Calculations on Na2SnPbI6 (P4/mmm) (at 6 GPa) with PET-OMAD-S (machine-learned potential) yield a frequency of the lowest Γ-point optical mode (negative values denote imaginary frequencies) of -67.88 cm⁻¹.

Calculations on tetragonal YNbO4 (No. 115) with revPBE yield a frequency of the lowest Γ-point optical mode (negative values denote imaginary frequencies) of -200.9 cm⁻¹, a relative permittivity εr (electronic contribution, averaged over directions) of 6.829 and a long-wavelength index of refraction (isotropic average) of 2.613.

With MACE-MPA-0 (machine-learned potential), we obtain for orthorhombic Ag2GeO3 (No. 36) a frequency of the lowest Γ-point optical mode (negative values denote imaginary frequencies) of 20.36 cm⁻¹.

With PET-OMat-S (machine-learned potential), we obtain for orthorhombic GdPt2AgZn2 (No. 44) a frequency of the lowest Γ-point optical mode (negative values denote imaginary frequencies) of 70.92 cm⁻¹.

With DFT-PBE, we obtain for tetragonal perovskite PbTiO3 (at 4 GPa) a frequency of the lowest Γ-point optical mode (negative values denote imaginary frequencies) of 88.81 cm⁻¹, a relative permittivity εr (electronic contribution, averaged over directions) of 7.136, a long-wavelength index of refraction (isotropic average) of 2.671 and a linear birefringence (e-ray index minus o-ray index) of -0.110. As measured, PbTiO3 (P4mm) at ambient pressure has an electronic permittivity of 6.25 and a refractive index of 2.668 (ceramic, at 633 nm).

With DFT-PBEsol, we obtain for HfNbCN (P4/mmm) (+1.5% biaxial strain in the (001) plane) a frequency of the lowest Γ-point optical mode (negative values denote imaginary frequencies) of 169.9 cm⁻¹.

With SevenNet-0 (machine-learned potential), we obtain for Li2NaAs (Fm-3m) a frequency of the lowest Γ-point optical mode (negative values denote imaginary frequencies) of 122.0 cm⁻¹.

With DFT-PBEsol, we obtain for cubic Mg2Pb (No. 225) (+1.5% biaxial strain in the (001) plane) a frequency of the lowest Γ-point optical mode (negative values denote imaginary frequencies) of 168.9 cm⁻¹.

Calculations on trigonal SrSn2Si2 (No. 164) with DFT-PBEsol yield a frequency of the lowest Γ-point optical mode (negative values denote imaginary frequencies) of 83.11 cm⁻¹.

Calculations on hexagonal PtAu (No. 187) (+2.25% biaxial strain in the (0001) plane, other dimensions held) with DFT-PBEsol yield a frequency of the lowest Γ-point optical mode (negative values denote imaginary frequencies) of 36.28 cm⁻¹.

Calculations on a sheet of PbZnSe2 with DFT (LDA) yield a frequency of the lowest Γ-point optical mode (negative values denote imaginary frequencies) of 24.01 cm⁻¹.

With SevenNet-l3i5+D3(BJ) (machine-learned potential), we obtain for trigonal K4SbTaO6 (No. 143) a frequency of the lowest Γ-point optical mode (negative values denote imaginary frequencies) of 67.60 cm⁻¹.

Calculations on tetragonal SrSc2ZrO6 (No. 123) with MACE-MPA-0 (machine-learned potential) yield a frequency of the lowest Γ-point optical mode (negative values denote imaginary frequencies) of -247.0 cm⁻¹.

Calculations on ZnTe (P6422) (+0.75% biaxial strain in the (0001) plane) with DFT (LDA) yield a frequency of the lowest Γ-point optical mode (negative values denote imaginary frequencies) of 40.71 cm⁻¹.

With PET-OMat-S (machine-learned potential), we obtain for tetragonal K2TaNbO6 (No. 123) (+2.4% uniaxial strain along [001]) a frequency of the lowest Γ-point optical mode (negative values denote imaginary frequencies) of -266.7 cm⁻¹.

Calculations on monoclinic MgCo3O4 (No. 6) with rigid-ion Morse (force field) yield a frequency of the lowest Γ-point optical mode (negative values denote imaginary frequencies) of 94.29 cm⁻¹.

Calculations on α-GeTe (R3m) with DFT-PBEsol yield a frequency of the lowest Γ-point optical mode (negative values denote imaginary frequencies) of 77.69 cm⁻¹.

Calculations on VCoSi (F-43m) (+2% uniaxial strain along [001]) with DFT-PBE yield a frequency of the lowest Γ-point optical mode (negative values denote imaginary frequencies) of 279.5 cm⁻¹.

Calculations on rhombohedral In2SeS (No. 160) (+0.75% uniaxial strain along [0001]) with DFT (LDA) yield a frequency of the lowest Γ-point optical mode (negative values denote imaginary frequencies) of 42.58 cm⁻¹.

With CHGNet 0.3.0 (machine-learned potential), we obtain for a sheet of Sb2Se2Te a frequency of the lowest Γ-point optical mode (negative values denote imaginary frequencies) of -47.59 cm⁻¹.

With PET-OMat-S (machine-learned potential), we obtain for tetragonal SrIn2Ag (No. 123) a frequency of the lowest Γ-point optical mode (negative values denote imaginary frequencies) of 65.03 cm⁻¹.

Calculations on wurtzite CdS (P63mc) with PET-OMAD-S (machine-learned potential) yield a frequency of the lowest Γ-point optical mode (negative values denote imaginary frequencies) of 41.05 cm⁻¹.

Calculations on KAuCl2 (Amm2) with SevenNet-l3i5 (machine-learned potential) yield a frequency of the lowest Γ-point optical mode (negative values denote imaginary frequencies) of -55.94 cm⁻¹.

With DFT-PBEsol, we obtain for orthorhombic ScTaO4 (No. 65) (-2% biaxial strain in the (100) plane) a frequency of the lowest Γ-point optical mode (negative values denote imaginary frequencies) of 100.3 cm⁻¹ and a relative permittivity εr (electronic contribution, averaged over directions) of 5.384.

Calculations on orthorhombic HfSi (No. 65) (on the lattice of TiSi) with PET-OMat-S (machine-learned potential) yield a frequency of the lowest Γ-point optical mode (negative values denote imaginary frequencies) of 156.6 cm⁻¹.

With rigid-ion Morse (force field), we obtain for tetragonal MgZnO2 (No. 115) (+1% biaxial strain in the (001) plane, other dimensions held) a frequency of the lowest Γ-point optical mode (negative values denote imaginary frequencies) of 202.2 cm⁻¹.

With DFT-PBEsol, we obtain for monoclinic AgAsO2 (No. 5) a frequency of the lowest Γ-point optical mode (negative values denote imaginary frequencies) of 51.25 cm⁻¹, a relative permittivity εr (electronic contribution, averaged over directions) of 4.637 and a long-wavelength index of refraction (isotropic average) of 2.153.

With DFT-PBE, we obtain for Cs2RbYF6 (Fm-3m) a frequency of the lowest Γ-point optical mode (negative values denote imaginary frequencies) of -73.59 cm⁻¹.

Calculations on trigonal Sn3STe2 (No. 164) (+1% uniaxial strain along [0001]) with SevenNet-0 (machine-learned potential) yield a frequency of the lowest Γ-point optical mode (negative values denote imaginary frequencies) of -58.47 cm⁻¹.

With SevenNet-l3i5 (machine-learned potential), we obtain for tetragonal VWN2 (No. 123) a frequency of the lowest Γ-point optical mode (negative values denote imaginary frequencies) of -288.8 cm⁻¹.

With PET-OMat-S+D3(BJ) (machine-learned potential), we obtain for trigonal Ga4SeS3 (No. 156) (+1.5% biaxial strain in the (0001) plane, other dimensions held) a frequency of the lowest Γ-point optical mode (negative values denote imaginary frequencies) of 20.31 cm⁻¹.

Calculations on trigonal GaAlNP (No. 156) (-2% uniaxial strain along [11-20]) with MACE-MPA-0+D3(BJ) (machine-learned potential) yield a frequency of the lowest Γ-point optical mode (negative values denote imaginary frequencies) of 114.3 cm⁻¹.